We ran r²SCAN on nickel ruthenium aluminum telluride (Ni$_{6}$Ru$_{7}$Al$_{12}$Te) (P$\bar{4}$m2, tetragonal) and found that its volumetric mass density is 7.09 g/cm³, its E$_{hull}$ (compound itself excluded from the hull) is 75 meV per atom, its cohesive energy per atom is 5.18 eV atom⁻¹ and its density of states at the Fermi energy is 0.38 per eV per atom.
We ran r²SCAN on Na2Zn2TeO6 (C2221) and found that its volumetric mass density is 4.98 g/cm³, its E$_{hull}$ (compound itself excluded from the hull) is 10 meV per atom and its cohesive energy per atom is 3.81 eV atom⁻¹.
When AcN2 (P3121) (no spin) is calculated with r²SCAN, the volumetric mass density is 8.79 g/cm³, the cohesive energy per atom is 5.30 eV atom⁻¹ and the density of states at the Fermi energy is 0.489 per eV per atom.
We ran r²SCAN on FeV3N4 (P63/mmc) and found that its volumetric mass density is 6.47 g/cm³, its E$_{hull}$ (compound itself excluded from the hull) is 47 meV per atom, its cohesive energy per atom is 5.74 eV atom⁻¹ and its density of states at the Fermi energy is 0.24 per eV per atom.
We ran r²SCAN on copper aluminum oxide (CuAl$_{3}$O$_{6}$) (Cm, monoclinic) and found that its volumetric mass density is 4.15 g/cm³, its E$_{hull}$ (compound itself excluded from the hull) is 71 meV per atom and its cohesive energy per atom is 5.74 eV atom⁻¹.
We ran GGA-PBEsol on Hf7Ge8 (P21) and found that its volumetric mass density is 10.88 g/cm³, its E$_{hull}$ (compound itself excluded from the hull) is 94 meV per atom and its density of states at the Fermi energy is 0.42 per eV per atom.
When PbZn(BO$_{3}$)$_{2}$ (R$\bar{3}$, rhombohedral) is calculated with r2SCAN+rVV10, the volumetric mass density is 6.42 g/cm³, the E$_{hull}$ (compound itself excluded from the hull) is 14 meV per atom and the cohesive energy per atom is 5.43 eV atom⁻¹.
When the Hf-Fe-Os-Al compound HfFeOs$_{2}$Al$_{2}$ (P$\bar{3}$m1, trigonal) is calculated with r²SCAN, the volumetric mass density is 12.71 g/cm³, the cohesive energy per atom is 6.18 eV atom⁻¹ and the density of states at the Fermi energy is 0.352 per eV per atom.
When SrB6O10 (P21) is calculated with r²SCAN, the volumetric mass density is 3.77 g/cm³, the E$_{hull}$ (compound itself excluded from the hull) is 12 meV per atom and the cohesive energy per atom is 6.69 eV atom⁻¹.
We ran r²SCAN on Pt2Ge5 (C2/c) and found that its volumetric mass density is 10.06 g/cm³, its E$_{hull}$ (compound itself excluded from the hull) is 113 meV per atom, its cohesive energy per atom is 4.57 eV atom⁻¹ and its density of states at the Fermi energy is 0.22 per eV per atom.
When the Ac-Pd-Be compound AcPd$_{3}$Be$_{2}$ (P6/mmm, hexagonal) is calculated with r²SCAN, the volumetric mass density is 9.63 g/cm³, the E$_{hull}$ (compound itself excluded from the hull) is -7 meV per atom, the cohesive energy per atom is 4.57 eV atom⁻¹ and the density of states at the Fermi energy is 0.33 per eV per atom.
When Hf$_{3}$HgB$_{4}$Bi (P3m1, trigonal) is calculated with r²SCAN, the volumetric mass density is 12.45 g/cm³, the E$_{hull}$ (compound itself excluded from the hull) is 83 meV per atom, the cohesive energy per atom is 5.86 eV atom⁻¹ and the density of states at the Fermi energy is 0.43 per eV per atom.
We ran r2SCAN+rVV10 on Ta$_{7}$Se$_{2}$S (P4/nmm, tetragonal) and found that its volumetric mass density is 13.28 g/cm³, its E$_{hull}$ (compound itself excluded from the hull) is 21 meV per atom, its cohesive energy per atom is 7.22 eV atom⁻¹ and its density of states at the Fermi energy is 0.59 per eV per atom.
When yttrium indium arsenide (YInAs) (P4/nmm, tetragonal) is calculated with r²SCAN, the volumetric mass density is 6.26 g/cm³, the E$_{hull}$ (compound itself excluded from the hull) is 206 meV per atom, the cohesive energy per atom is 4.14 eV atom⁻¹ and the density of states at the Fermi energy is 0.29 per eV per atom.
When In$_{4}$TeSe$_{5}$ (P1, triclinic) is calculated with r²SCAN, the volumetric mass density is 5.75 g/cm³, the E$_{hull}$ (compound itself excluded from the hull) is 46 meV per atom and the cohesive energy per atom is 3.06 eV atom⁻¹.
We ran r²SCAN on the Sc-Ir-Zn compound ScIrZn (Cmcm, orthorhombic) and found that its volumetric mass density is 10.02 g/cm³, its E$_{hull}$ (compound itself excluded from the hull) is 64 meV per atom, its cohesive energy per atom is 4.96 eV atom⁻¹ and its density of states at the Fermi energy is 0.53 per eV per atom.
When hafnium tin oxide (Hf$_{3}$SnO$_{8}$) (Cmmm, orthorhombic) is calculated with r²SCAN, the volumetric mass density is 8.69 g/cm³, the E$_{hull}$ (compound itself excluded from the hull) is 49 meV per atom and the cohesive energy per atom is 7.04 eV atom⁻¹.
When calcium yttrium zirconium telluride (CaY$_{2}$ZrTe$_{6}$) (C2/m, monoclinic) is calculated with r2SCAN+rVV10, the volumetric mass density is 5.34 g/cm³, the E$_{hull}$ (compound itself excluded from the hull) is 41 meV per atom and the cohesive energy per atom is 4.69 eV atom⁻¹.
When rubidium magnesium molybdenum oxide (Rb$_{2}$Mg$_{7}$Mo$_{12}$O$_{32}$) (R$\bar{3}$m, rhombohedral) is calculated with r²SCAN, the volumetric mass density is 5.22 g/cm³, the E$_{hull}$ (compound itself excluded from the hull) is 52 meV per atom, the cohesive energy per atom is 5.58 eV atom⁻¹ and the density of states at the Fermi energy is 0.37 per eV per atom.
When zinc orthotellurate (R$\bar{3}$, rhombohedral) is calculated with r²SCAN, the volumetric mass density is 6.22 g/cm³, the E$_{hull}$ (compound itself excluded from the hull) is 28 meV per atom and the cohesive energy per atom is 3.80 eV atom⁻¹.
When cerium niobium oxide (CeNb$_{3}$O$_{9}$) (Pmma, orthorhombic) is calculated with r²SCAN, the volumetric mass density is 5.20 g/cm³, the E$_{hull}$ (compound itself excluded from the hull) is 18 meV per atom and the cohesive energy per atom is 6.86 eV atom⁻¹.
When indium gallium bismuth oxide (In$_{34}$GaBi$_{33}$O) (P1, triclinic) is calculated with r²SCAN, the volumetric mass density is 8.36 g/cm³, the E$_{hull}$ (compound itself excluded from the hull) is 82 meV per atom, the cohesive energy per atom is 2.41 eV atom⁻¹ and the density of states at the Fermi energy is 0.23 per eV per atom.
We ran r²SCAN on silver titanium selenide (AgTi$_{3}$Se$_{6}$) (P$\bar{3}$1m, trigonal) and found that its volumetric mass density is 5.37 g/cm³, its E$_{hull}$ (compound itself excluded from the hull) is 21 meV per atom and its cohesive energy per atom is 4.35 eV atom⁻¹.
We ran r2SCAN+rVV10 on indium nitride (In$_{3}$N$_{2}$) (P3m1, trigonal) and found that its volumetric mass density is 6.94 g/cm³, its E$_{hull}$ (compound itself excluded from the hull) is 51 meV per atom, its cohesive energy per atom is 3.58 eV atom⁻¹ and its density of states at the Fermi energy is 0.13 per eV per atom.